Simulation summary

trigonal BaCaLi2P2 (P-3m1)
functional: PBEsol
remark: doubtful
static k value: 28.2